Simulation summary

Formula & Case & Method & Remark & Result \\
\hline
a-InGaZnO$_4$ at a low density of 5.53 g/cm³ & Ga atom (bonded to 4 O; 2.74 Å from the defect) at interstitial H (charge -1; as a hydroxyl; nearest metals Ga at 2.6 Å, Ga at 2.7 Å, Zn at 2.8 Å, In at 2.9 Å and In at 3.0 Å) & LAK on r2SCAN geometries & such values missed their lab check; a learned potential made the glass; metals trap two of the electrons, and in HSE06 such forms are almost never as stable as charge +1; includes a lasting rearrangement of the glass & quadrupole coupling C_Q of ⁷¹Ga 14.8 MHz \\
SiOCH, modeled as methylated amorphous SiO$_2$ with 2.8 Si-CH$_3$ and 1.4 OH per nm² & dicarbonyl(cyclopentadienyl)(ethyl)ruthenium adsorbed on a full inhibitor layer of (dimethylamino)trimethylsilane (bound by SiMe3(NMe2) + H* → SiC3H9* + C2H7N; 0.7 per nm²), 1.45 nm² cell & transition-state theory on optB88-vdW//r2SCAN+rVV10 & not checked against measurements; one patch of a glass that a learned potential made; the slab may have a lower form; with estimated vibrations & Arrhenius activation energy of molecular desorption (250 °C) 0.72 eV; log10 of the rate constant of molecular desorption in s⁻¹ (150 °C) 9.3; log10 of the rate constant of molecular desorption in s⁻¹ (250 °C) 11.0; log10 of the rate constant of molecular desorption in s⁻¹ (350 °C) 12.1 \\
TiI4/H(1 ML, fcc)/Ru(0001) & molecularly adsorbed at 0.99 per nm² & vdW-DF2 & not checked against measurements & adsorption energy (negative if bound) -0.57 eV \\